First-principles data

At the r²SCAN level, Co2Ir3 (R-3m) shows a mean net atomic charge of Co from Bader analysis of 0.42 e and a mean net atomic charge of Ir from Bader analysis of -0.28 e.
According to r²SCAN, monoclinic lithium tetrachloroaurate (C2/c, No. 15) has a distance to the convex hull of 0.0 meV per atom, a cohesive energy of the solid of 2.71 eV per atom, a mass density of 3.80 g/cm^3 and a formation energy per atom including spin-orbit coupling of -1.023 eV per atom.
According to r²SCAN, tetragonal Mg3Pd4Zn4 intermetallic (I4/mmm, No. 139) has a mean net atomic charge of Mg from Bader analysis of 1.58 e, a mean net atomic charge of Pd from Bader analysis of -1.19 e and a mean net atomic charge of Zn from Bader analysis of 0.01 e.
At the r²SCAN level, orthorhombic Eu(SO4)F (Pnma, No. 62) shows a magnetization of 0.72 T.
According to r2SCAN+U, tetragonal perovskite strontium chromite has a magnitude of the Cr quadrupole coupling constant of 23.5 MHz and a Cr NQR frequency ν_NQR (highest line) of 11.8 MHz.
At the r2SCAN+rVV10 level, triclinic potassium calcium copper chloride (KCaCu2Cl6) (P-1, No. 2) shows a Cu magnetic moment of 0.35 Bohr magnetons.
At the r2SCAN+rVV10 level, orthorhombic silver scandium tin telluride (AgScSnTe3) (Cmcm, No. 63) shows a principal component of the electric field gradient at the silver site of 2.86 ×10²¹ V/m², a (V_xx − V_yy)/V_zz at the Ag site of 0.48, a principal component of the electric field gradient at the scandium site of 1.47 ×10²¹ V/m², a (V_xx − V_yy)/V_zz at the Sc site of 0.82, a magnitude of the Sc quadrupole coupling constant of 7.83 MHz and a Sc NQR frequency ν_NQR (highest line) of 1.56 MHz.
According to r²SCAN, orthorhombic magnesium oxide (Ibam, No. 72) has an average Bader volume of Mg of 4.9 Å³ and an average Bader volume of O of 18.0 Å³.
According to r²SCAN, hexagonal Ti3Pt2In3 intermetallic (P-62m, No. 189) has an unscreened Drude plasma energy of 2.98 eV, a lowest unscreened intraband plasma energy over electric-field directions of 1.88 eV, a lowest volume plasmon energy E_p of 13.07 eV, a negative of the ratio of the real to the imaginary part of the permittivity at 633 nm of 0.04, a total solar absorptance of an opaque surface of 41 % and a light transmittance τ_v of a 10 nm layer of 22 %.
According to r²SCAN, hexagonal gadolinium copper tin sulfide (Gd3CuSnS7) (P6_3, No. 173) has a mean net atomic charge of Gd from Bader analysis of 1.96 e, a mean net atomic charge of Cu from Bader analysis of 0.39 e, a mean net atomic charge of Sn from Bader analysis of 1.61 e and a mean net atomic charge of S from Bader analysis of -1.13 e.
At the r2SCAN+rVV10 level, monoclinic Y6SbAs3Se2 (C2/m, No. 12) shows a mean imaginary dielectric constant ε₂ due to interband transitions at wavelengths of 800 to 2500 nm of 1.5.
According to r²SCAN, tetragonal tantalum molybdenum silicide (TaMo4Si3) (I4/mcm, No. 140) has a principal component of the electric field gradient at the tantalum site of 10.0 ×10²¹ V/m², a (V_xx − V_yy)/V_zz at the Ta site of 0.00, a magnitude of the Ta quadrupole coupling constant of 766 MHz, a Ta NQR frequency ν_NQR (highest line) of 164 MHz, a principal component of the electric field gradient at the molybdenum site of 5.15 ×10²¹ V/m² and a (V_xx − V_yy)/V_zz at the Mo site of 0.31.
At the r²SCAN level, hexagonal hafnium iron germanide (HfFe6Ge6) (P6/mmm, No. 191) shows a calculated bandgap of 0.0 eV.
At the r²SCAN level, hexagonal hafnium germanide (Hf2Ge) (P-62m, No. 189) shows a mean imaginary dielectric constant ε₂ due to interband transitions at wavelengths of 800 to 2500 nm of 24.
According to r²SCAN, Na3ScRh2O6 (C2/m) has a minimum rhodium–oxygen bond distance d_min of 2.08 Å, a minimum scandium–oxygen bond distance d_min of 2.12 Å and a minimum sodium–oxygen bond distance d_min of 2.32 Å.
At the r²SCAN level, monoclinic ZnAl2(SeO3)4 (Pc, No. 7) shows an elastic modulus c11 of 124 GPa, an elastic modulus c12 of 50.9 GPa, an elastic modulus c13 of 43.7 GPa, an elastic modulus c22 of 109 GPa, an elastic modulus c23 of 51.0 GPa and an elastic modulus c33 of 99.4 GPa.
At the r2SCAN+rVV10 level, triclinic CuC4N10H10Br2 (P-1, No. 2) shows a formation energy per atom of -0.1 eV per atom.
According to r²SCAN, monoclinic lanthanum iridium carbide (La6Ir2C) (P2_1/c, No. 14) has a formation energy per atom of -0.5 eV per atom.
According to r²SCAN, hexagonal Mg14ZnGa intermetallic (P-6m2, No. 187) has a minimum Mg–Mg interatomic distance of 3.07 Å, a minimum magnesium–zinc bond distance d_min of 3.07 Å and a minimum magnesium–gallium bond distance d_min of 3.09 Å.
At the r²SCAN level, LaRh4Ge6 (I-42m) shows a mean imaginary dielectric constant ε₂ due to interband transitions at wavelengths of 800 to 2500 nm of 15.
According to r2SCAN+rVV10, monoclinic lanthanum gold sulfide (La6AuS5) (C2/m, No. 12) has an average Bader volume of La of 22.7 Å³, an average Bader volume of Au of 35.5 Å³ and an average Bader volume of S of 28.2 Å³.
According to r²SCAN, hexagonal lanthanum nickel silicide (LaNi6Si4) (P-6m2, No. 187) has a minimum nickel–silicon bond distance d_min of 2.32 Å and a minimum lanthanum–silicon bond distance d_min of 2.99 Å.
According to HSE, hexagonal francium calcium iodide (FrCaI3) (P6_3/mmc, No. 194) has a calculated minimum direct energy gap of 4.35 eV, a calculated band gap with SOC of 4.05 eV and a calculated direct gap E_g,dir with spin-orbit coupling included of 4.05 eV.
At the r²SCAN level, orthorhombic Sc14ZrTi intermetallic (Amm2, No. 38) shows an average Bader volume of Sc of 20.5 Å³, an average Bader volume of Zr of 46.1 Å³ and an average Bader volume of Ti of 36.4 Å³.